[rev-vdW-DF2//r2SCAN+rVV10] low-cristobalite SiO₂(101) carrying 4.9 single silanol (≡Si–OH) sites per nm², etch step (*O)SnF3 + H2O(g) → *OH + SnF3(OH)(g) (H2O breaking the last Sn-O back bond; once the site has reacted with 2 HF; Sn in place of the reacting Si atom; the site also has a dative bond to *OH), simulation cell of 1.63 nm² (remark: r2SCAN+rVV10 missed its lab check on barriers; a better way to the gas may need less; a higher saddle may lie on the way; other bonds change too; the saddle may be that of another motion): overall energy barrier (largest increase from any state to a subsequent one, including desorption) = 2.11 eV